DFT results

When a C atom (in CHNO; bonded to O and N, and to O of the surface) of reacted HNCO (turned into CH2NO2 (with OH from the slab, on Si)) on hydroxylated α-cristobalite SiO2(101) (single silanols, 4.9 OH/nm²) (θ = 0.61 nm⁻²) is calculated with HSE06 ΔSCF on r2SCAN+rVV10 geometries (remark: its lab check passed, but had no case like this; other products may be lower), the C 1s binding energy (referenced to the vacuum level of the adsorbate-free surface, calibrated to one measured line) is 295.83 eV. We ran r2SCAN+rVV10 on rescaled r2SCAN geometries on F trapped at a vacancy of Al in AuAl2 (space group Fm-3m) (F next to 1 Al) (remark: not checked against measurements; it has a very soft mode at the vacancy, so its vibrations are rough) and found that its vacancy trap binding energy for the fluorine interstitial (attraction positive, r2SCAN ZPVE included) is 0.86 eV. We ran RPBE//rev-vdW-DF2 on CO(ads) on tetragonal MoSi2(112), Si termination (1.24 nm² of surface per periodic cell) (remark: not checked against measurements; the surface itself rearranges; at best metastable in rev-vdW-DF2) and found that its average adsorption energy per adsorbate at a coverage of 11.3 nm⁻² (negative if bound) is -0.01 eV and its average adsorption energy per adsorbate at a coverage of 14.5 nm⁻² (negative if bound) is 0.26 eV. When the aqueous conversion of [WO2(C2H4O2)2(OH)2] (distorted octahedral, singlet, ligand bound by 2 carboxyl O, protonated at carboxyl O ×2) to [WO2(C2H3O2)(C2H4O2)(OH)] (octahedral, singlet, ligand bound by 3 carboxyl O, protonated at carboxyl O) (balanced by liquid water; ligand, in any protonation state: acetate) is calculated with LC-ωPBE-D3(BJ)/SMD//B3LYP-D4 with no outer waters (remark: not checked against measurements), the change in standard Gibbs free energy at 25 °C is 3.3 kJ/mol. We ran DD-PBE0 on HSE06 geometries on As on Si's site next to a vacancy of C in 4H-SiC (space group P63mc) (4H polytype, charge 0, spin 1/2, on the hexagonal site of Si and the quasi-cubic site of C, about Cs symmetry, nucleus: Si with 3 C at 1.87 to 1.98 Å, 3.04 Å from the atom with the most spin, mean of 2 alike) (remark: the isotropic part lacks core polarization) and found that its isotropic HFCC of ²⁹Si is -33.6 MHz and its anisotropic ²⁹Si hyperfine constant b (A∥ = a + 2b) is -5.56 MHz. When the aqueous equilibrium [MnO3(OH)] ⇌ [MnO4]⁻ + H⁺ is calculated with PBE0-D3(BJ)/SMD//B3LYP-D4 with no outer waters and a literature proton hydration energy (remark: the same calculation in ωB97M-V/SMD missed its lab check; the method's mean absolute error on like measurements is 4.1 log units), the pKa value at 25 °C is -7.3. We ran rev-vdW-DF2//r2SCAN+rVV10 on a full inhibitor layer of benzaldehyde (bound by benzaldehyde → C7H5O* + ½ H2) on pristine Mo(110) (inhibitor coverage 2.0 nm⁻² (molecules), 1.54 nm² cell) (remark: r2SCAN+rVV10 missed its lab check on layers' densities and losses) and found that its mean reaction energy per molecule is -3.56 eV and its reaction energy of re-inserting the least stable molecule into the layer is -3.66 eV. We ran DFT-HSE06 on titanium substituting for tin in rutile stannic oxide (space group P4_2/mnm, no. 136) (chemical potentials referenced to the elemental phases) (remark: a hybrid suits this metal reservoir poorly; not checked against measurements) and found that its midgap formation energy is -4.12 eV, its lowest-formation-energy charge state at midgap is 0.00 e, its formation energy (charge +2, Fermi level at VBM) is -4.55 eV and its formation energy (charge 0, Fermi level at VBM) is -4.12 eV. When the reaction N-H* + Ru(tmm)(CO)3 → N-Ru(CO)3(tmm·H)* (Ru(tmm)(CO)3 = tricarbonyl(trimethylenemethane)ruthenium) on amorphous Si3N4 with 4.3 NH2 and 4.3 NH per nm² (1.16 nm² cell) is calculated with optB88-vdW//r2SCAN+rVV10 (remark: r2SCAN+rVV10 missed its lab check on barriers; its edge-sharing tetrahedra may be unusually reactive; one patch of a glass that a learned potential made; the adsorbed and transition states count from slightly different forms of the surface; the reference surface relaxed to a lower form; the saddle may be that of another motion; the slab has a lower form), the activation energy from the adsorbed state is 0.91 eV. When H/Pd(111) with 5.1 H atoms nm⁻² adsorbed on the originally clean surface (simulation cell with a 0.79 nm² cross-section parallel to the surface) is calculated with r2SCAN+rVV10 (remark: from a provisional projection; its electronic state is in doubt; r2SCAN+rVV10's magnetism here may be an artefact), the average per-bond ICOHP of a 3-fold palladium-coordinated hydrogen adatom at an fcc site (H–Pd bonds) is -1.71 eV and the bond order (ICOBI) averaged over the bonds from added H in a face-centred cubic (fcc) hollow to its 3 Pd neighbours is 0.25. We ran r2SCAN+rVV10 on (CH3)2AlCl adsorbed on Si(100)-(2×1) with each dimer atom bonded to a single Br (non-dissociative adsorption, θ = 0.85 nm⁻²) (remark: at best metastable, as a reacted form is lower in r2SCAN+rVV10) and found that its shortest adsorbate–surface Al–Br distance is 3.01 Å and its largest change in aluminum-chlorine bond length on adsorption is 0.022 Å. When Tl-doped SiGe (F-43m, 3.7×10²⁰ cm⁻³, 1.56% of Ge sites substituted) (ordered alloy, neutral dopants in a periodic supercell, undoped r2SCAN lattice parameters, without SOC) is calculated with TASK on r2SCAN geometries (remark: not checked against measurements), the conduction band energy at the L point with respect to the CBM in the pristine host is 0.541 eV and the conduction valley shift (EL − Ec)_doped − (EL − Ec)_undoped is -0.007 eV.